Simulation summary

a-HfO$_{2}$/a-InGaZnO$_{4}$ stack, model's 2 O atoms bonded to two Zn and one In in the amorphous InGaZnO4 in a stack by PBEsol on HSE06 geometries (remark: atoms' shifts narrowly missed their lab check; one small model of the interface) => mean initial-state O 1s binding-energy shift (relative to the mean line inside the amorphous InGaZnO4) -0.44 eV, lowest initial-state O 1s binding-energy shift (relative to the mean line inside the amorphous InGaZnO4) -0.81 eV, highest initial-state O 1s binding-energy shift (relative to the mean line inside the amorphous InGaZnO4) -0.07 eV
amorphous InGaZnO$_{4}$ cooled from the melt at 270 K/ps, 12 non-hydroxyl O atoms (those within 4 Å of the defect) at interstitial H (charge -1; as a hydroxyl; nearest metals Zn at 2.5 Å, In at 2.5 Å, In at 2.7 Å, Zn at 2.7 Å and Zn at 2.8 Å) by r2SCAN (remark: not checked against measurements; a learned potential made the glass; the structure isn't a minimum in HSE06; it may ionize in a larger cell; metals trap two of the electrons, and in HSE06 such forms are almost never as stable as charge +1; includes a lasting rearrangement of the glass; without the cell's charged background, about 0.2 eV higher per unit of positive charge) => mean initial-state O 1s binding-energy shift (relative to the same atoms without the defect) 0.00 eV
amorphous In-Ga-Zn-O (In:Ga:Zn = 3:1:2), 96 O atoms, defect-free, melt-quenched sample 3 by r2SCAN (remark: not checked against measurements; a learned potential made the glass) => mean initial-state O 1s binding-energy shift (of the 5 bonded to 3 In and 1 Ga, relative to the mean of all) 0.18 eV, mean initial-state O 1s binding-energy shift (of the 22 bonded to 3 In and 1 Zn, relative to the mean of all) 0.00 eV, mean initial-state O 1s binding-energy shift (of the 4 bonded to 4 In, relative to the mean of all) 0.04 eV, mean initial-state O 1s binding-energy shift (of the 7 bonded to 1 In, 1 Ga and 1 Zn, relative to the mean of all) -0.12 eV, mean initial-state O 1s binding-energy shift (of the 7 bonded to 1 In, 1 Ga and 2 Zn, relative to the mean of all) 0.27 eV, mean initial-state O 1s binding-energy shift (of the 4 bonded to 1 In and 3 Zn, relative to the mean of all) -0.11 eV
Al-doped HfO$_{2}$/SiO$_{2}$/Si(001), model's 31 O atoms bonded to three Hf in the amorphous HfO2 in a stack by PBEsol on HSE06 geometries (remark: atoms' shifts narrowly missed their lab check; one small model of the interface; includes this model's interface dipole) => mean initial-state O 1s binding-energy shift (relative to the mean line inside the amorphous SiO2 on the channel's upper face) 0.38 eV, lowest initial-state O 1s binding-energy shift (relative to the mean line inside the amorphous SiO2 on the channel's upper face) 0.00 eV, highest initial-state O 1s binding-energy shift (relative to the mean line inside the amorphous SiO2 on the channel's upper face) 0.78 eV
amorphous Ga-Zn oxide (Ga:Zn = 1:2), 14 non-hydroxyl O atoms (those within 4 Å of the defect) at interstitial H (charge +1; as a hydroxyl; nearest metals Zn at 2.5 Å, Zn at 2.7 Å, Zn at 2.8 Å, Ga at 2.8 Å and Ga at 3.1 Å) by r2SCAN (remark: not checked against measurements; a learned potential made the glass; includes a lasting rearrangement of the glass; without the cell's charged background, about 0.2 eV higher per unit of positive charge) => mean initial-state O 1s binding-energy shift (relative to the same atoms without the defect) 0.07 eV
HfO$_{2}$ layer on the (110) surface of GaAs, model's 50 O atoms bonded to three Hf in the amorphous HfO2 in a stack by PBEsol on HSE06 geometries (remark: atoms' shifts narrowly missed their lab check; one small model of the interface) => mean initial-state O 1s binding-energy shift (relative to the mean line inside the amorphous HfO2) -0.10 eV, lowest initial-state O 1s binding-energy shift (relative to the mean line inside the amorphous HfO2) -0.57 eV, highest initial-state O 1s binding-energy shift (relative to the mean line inside the amorphous HfO2) 0.46 eV
amorphous In-Ga oxide (In:Ga = 1:1), 12 O atoms (those within 4 Å of the defect) at an O vacancy (charge +2; the missing O was bonded to 1 In and 2 Ga; nearest metals Ga at 2.3 Å, Ga at 2.3 Å, Ga at 2.6 Å, Ga at 2.8 Å and In at 3.1 Å) by r2SCAN (remark: not checked against measurements; a learned potential made the glass; without the cell's charged background, about 0.2 eV higher per unit of positive charge) => mean initial-state O 1s binding-energy shift (relative to the same atoms without the defect) 0.20 eV
amorphous In-Ga oxide (In:Ga = 1:5), 11 O atoms (those within 4 Å of the defect) at an O vacancy (charge +2; the missing O was bonded to 3 Ga; nearest metals Ga at 2.0 Å, Ga at 2.2 Å, Ga at 2.3 Å, Ga at 3.2 Å and Ga at 3.9 Å) by r2SCAN (remark: not checked against measurements; a learned potential made the glass; without the cell's charged background, about 0.2 eV higher per unit of positive charge) => mean initial-state O 1s binding-energy shift (relative to the same atoms without the defect) 0.37 eV
amorphous In-Ga-Zn-O (In:Ga:Zn = 1:1:4), 11 non-hydroxyl O atoms (those within 4 Å of the defect) at interstitial H (charge -1; as a hydroxyl; nearest metals Ga at 2.5 Å, Zn at 2.7 Å, In at 2.8 Å, Ga at 3.4 Å and Zn at 3.6 Å) by r2SCAN (remark: not checked against measurements; a learned potential made the glass; metals trap two of the electrons, and in HSE06 such forms are almost never as stable as charge +1; includes a lasting rearrangement of the glass; without the cell's charged background, about 0.2 eV higher per unit of positive charge) => mean initial-state O 1s binding-energy shift (relative to the same atoms without the defect) 0.09 eV
HfO$_{2}$/SiO$_{2}$ on strained Si$_{0.75}$Ge$_{0.25}$(001) with the in-plane lattice constant of Si, model's 22 O atoms bonded to two Si in the amorphous SiO2 on the channel's lower face in a stack by PBEsol on HSE06 geometries (remark: atoms' shifts narrowly missed their lab check; one small model of the interface; the alloy is an ordered stand-in; includes this model's interface dipole) => mean initial-state O 1s binding-energy shift (relative to the mean line inside the amorphous SiO2 on the channel's upper face) 0.06 eV, lowest initial-state O 1s binding-energy shift (relative to the mean line inside the amorphous SiO2 on the channel's upper face) -0.59 eV, highest initial-state O 1s binding-energy shift (relative to the mean line inside the amorphous SiO2 on the channel's upper face) 0.72 eV
amorphous In-Ga oxide (In:Ga = 1:2), 13 O atoms (those within 4 Å of the defect) at an O vacancy (charge +2; the missing O was bonded to 1 In and 2 Ga; nearest metals In at 1.9 Å, Ga at 2.0 Å, Ga at 2.1 Å, In at 3.3 Å and In at 3.4 Å) by r2SCAN (remark: not checked against measurements; a learned potential made the glass; includes a lasting rearrangement of the glass; without the cell's charged background, about 0.2 eV higher per unit of positive charge) => mean initial-state O 1s binding-energy shift (relative to the same atoms without the defect) 0.30 eV
amorphous Ga-Zn mixed oxide with a molar Ga-to-Zn ratio of 1:1, 11 O atoms (those within 4 Å of the defect) at an O vacancy holding one H (charge +1; as H on metal; the missing O was bonded to 2 Ga and 2 Zn; nearest metals Zn at 1.6 Å, Zn at 1.9 Å, Ga at 3.1 Å, Zn at 3.1 Å and Ga at 3.2 Å) by r2SCAN (remark: not checked against measurements; a learned potential made the glass; includes a lasting rearrangement of the glass; without the cell's charged background, about 0.2 eV higher per unit of positive charge) => mean initial-state O 1s binding-energy shift (relative to the same atoms without the defect) 0.04 eV
amorphous In-Ga-Zn-O (In:Ga:Zn = 3:2:1), 12 non-hydroxyl O atoms (those within 4 Å of the defect) at interstitial H (charge +1; as a hydroxyl; nearest metals Ga at 2.4 Å, Ga at 2.7 Å, In at 2.8 Å, Ga at 3.1 Å and Ga at 3.4 Å) by r2SCAN (remark: not checked against measurements; a learned potential made the glass; without the cell's charged background, about 0.2 eV higher per unit of positive charge) => mean initial-state O 1s binding-energy shift (relative to the same atoms without the defect) 0.13 eV
amorphous In-Ga-Zn-O (In:Ga:Zn = 1:1:2), 9 O atoms (those within 4 Å of the defect) at interstitial H (charge -1; as H on metal; nearest metals Zn at 1.7 Å, In at 1.9 Å, Ga at 2.9 Å, Zn at 3.4 Å and Zn at 3.5 Å) by r2SCAN (remark: not checked against measurements; a learned potential made the glass; usually not the lowest form at this charge; without the cell's charged background, about 0.2 eV higher per unit of positive charge) => mean initial-state O 1s binding-energy shift (relative to the same atoms without the defect) 0.01 eV
amorphous In-Ga-Zn-O (In:Ga:Zn = 2:1:1), 13 non-hydroxyl O atoms (those within 4 Å of the defect) at interstitial H (charge +1; as a hydroxyl; nearest metals Ga at 2.5 Å, In at 2.6 Å, In at 2.6 Å, Zn at 2.8 Å and In at 2.9 Å) by r2SCAN (remark: not checked against measurements; a learned potential made the glass; without the cell's charged background, about 0.2 eV higher per unit of positive charge) => mean initial-state O 1s binding-energy shift (relative to the same atoms without the defect) -0.01 eV
amorphous In-Ga mixed oxide with a molar In-to-Ga ratio of 3:1, 12 O atoms (those within 4 Å of the defect) at an O vacancy (charge 0; the missing O was bonded to 4 In; nearest metals In at 1.8 Å, In at 2.2 Å, In at 2.3 Å, In at 2.4 Å and Ga at 3.6 Å) by r2SCAN (remark: not checked against measurements; a learned potential made the glass) => mean initial-state O 1s binding-energy shift (relative to the same atoms without the defect) -0.03 eV
amorphous In-Zn mixed oxide with a molar In-to-Zn ratio of 1:3, 12 O atoms (those within 4 Å of the defect) at an O vacancy holding one H (charge -1; as H on metal; the missing O was bonded to 1 In and 3 Zn; nearest metals Zn at 1.9 Å, Zn at 2.0 Å, Zn at 2.1 Å, In at 2.1 Å and Zn at 3.0 Å) by r2SCAN (remark: not checked against measurements; a learned potential made the glass; it may ionize in a larger cell; metals trap two of the electrons, and in HSE06 such forms are almost never as stable as charge +1; without the cell's charged background, about 0.2 eV higher per unit of positive charge) => mean initial-state O 1s binding-energy shift (relative to the same atoms without the defect) -0.07 eV
amorphous In-Ga-Zn oxide (In:Ga:Zn = 3:1:1), 14 non-hydroxyl O atoms (those within 4 Å of the defect) at interstitial H (charge -1; as a hydroxyl; nearest metals Zn at 2.3 Å, Zn at 2.4 Å, Ga at 2.5 Å, Ga at 2.6 Å and In at 2.6 Å) by r2SCAN (remark: not checked against measurements; a learned potential made the glass; it may ionize in a larger cell; metals trap two of the electrons, and in HSE06 such forms are almost never as stable as charge +1; without the cell's charged background, about 0.2 eV higher per unit of positive charge) => mean initial-state O 1s binding-energy shift (relative to the same atoms without the defect) -0.11 eV
amorphous In-Ga-Zn-O (In:Ga:Zn = 1:3:2), 13 O atoms (those within 4 Å of the defect) at an O vacancy (charge +2; the missing O was bonded to 2 In, 1 Ga and 1 Zn; nearest metals In at 2.1 Å, Ga at 2.2 Å, Zn at 2.5 Å, Zn at 3.6 Å and In at 3.6 Å) by r2SCAN (remark: not checked against measurements; a learned potential made the glass; without the cell's charged background, about 0.2 eV higher per unit of positive charge) => mean initial-state O 1s binding-energy shift (relative to the same atoms without the defect) 0.23 eV
amorphous In-Zn mixed oxide with a molar In-to-Zn ratio of 1:1, 11 O atoms (those within 4 Å of the defect) at an O vacancy (charge 0; the missing O was bonded to 1 In and 3 Zn; nearest metals Zn at 1.5 Å, Zn at 1.7 Å, Zn at 1.7 Å, Zn at 2.7 Å and In at 3.0 Å) by r2SCAN (remark: not checked against measurements; a learned potential made the glass; it may ionize in a larger cell; includes a lasting rearrangement of the glass) => mean initial-state O 1s binding-energy shift (relative to the same atoms without the defect) 0.00 eV
amorphous Ga-Zn oxide (Ga:Zn = 5:1), 10 non-hydroxyl O atoms (those within 4 Å of the defect) at interstitial H (charge -1; as a hydroxyl; nearest metals Ga at 2.3 Å, Zn at 2.4 Å, Ga at 2.5 Å, Ga at 2.6 Å and Ga at 2.7 Å) by r2SCAN (remark: not checked against measurements; a learned potential made the glass; metals trap two of the electrons, and in HSE06 such forms are almost never as stable as charge +1; includes a lasting rearrangement of the glass; without the cell's charged background, about 0.2 eV higher per unit of positive charge) => mean initial-state O 1s binding-energy shift (relative to the same atoms without the defect) -0.06 eV
amorphous In-Ga mixed oxide with a molar In-to-Ga ratio of 2:1, 13 non-hydroxyl O atoms (those within 4 Å of the defect) at interstitial H (charge +1; as a hydroxyl; nearest metals Ga at 2.5 Å, Ga at 2.6 Å, In at 2.7 Å, In at 2.8 Å and In at 2.9 Å) by r2SCAN (remark: not checked against measurements; a learned potential made the glass; without the cell's charged background, about 0.2 eV higher per unit of positive charge) => mean initial-state O 1s binding-energy shift (relative to the same atoms without the defect) 0.04 eV
a-HfO$_{2}$/a-In$_{3}$GaZn$_{2}$O$_{8}$ stack, model's 2 O atoms bonded to two Hf and one Ga in the amorphous HfO2 in a stack by PBEsol on HSE06 geometries (remark: atoms' shifts narrowly missed their lab check; one small model of the interface; includes this model's interface dipole) => mean initial-state O 1s binding-energy shift (relative to the mean line inside the amorphous In3GaZn2O8) -0.03 eV, lowest initial-state O 1s binding-energy shift (relative to the mean line inside the amorphous In3GaZn2O8) -0.20 eV, highest initial-state O 1s binding-energy shift (relative to the mean line inside the amorphous In3GaZn2O8) 0.14 eV
a-Al$_{2}$O$_{3}$/a-InGaZnO$_{4}$ stack, model's 3 O atoms bonded to one Al, one Ga and one Zn in the amorphous InGaZnO4 in a stack by PBEsol on HSE06 geometries (remark: atoms' shifts narrowly missed their lab check; one small model of the interface) => mean initial-state O 1s binding-energy shift (relative to the mean line inside the amorphous InGaZnO4) -0.39 eV, lowest initial-state O 1s binding-energy shift (relative to the mean line inside the amorphous InGaZnO4) -0.70 eV, highest initial-state O 1s binding-energy shift (relative to the mean line inside the amorphous InGaZnO4) -0.16 eV